Simulation summary

| Crystal | Symmetry | Method | Formation energy [eV/atom] |
|---|---|---|---|
| GaMoTe2 | No. 12 | r2SCAN+rVV10 | -0.3 |
| Au2Si3Bi | No. 1 | DFT-r2SCAN | 0.0 |
| BaZnO | P3m1 | DFT-r2SCAN | -1.7 |
| ZnAlN | No. 160 | DFT-r2SCAN | -0.9 |
| BaV2As2 | No. 139 | DFT-r2SCAN | -0.9 |
| GeReS3 | No. 14 | vdW-DF-cx | -0.5 |
| Pt2SnVSe6 | No. 31 | r2SCAN+rVV10 | -0.6 |
| Ba3Fe2ZrTi2Ge2N6 | No. 129 | DFT-PBEsol | -1.1 |
| LiFe3Hf2V2O12 | No. 146 | r2SCAN+U | -2.5 |
| SmAgUO5 | P21/c | DFT-r2SCAN | -2.9 |
| Zn2FeScO5 | No. 194 | r2SCAN+U | -2.3 |
| Re3MnC | No. 186 | DFT-r2SCAN | 0.1 |
| ThFeCo4 | No. 187 | DFT-r2SCAN | 0.0 |
| Zr6SnSi2 | P-6 | DFT-r2SCAN | -0.7 |
| YAl3S6 | P2 | r2SCAN+rVV10 | -1.5 |
| MgReN3 | No. 39 | DFT-r2SCAN | -0.4 |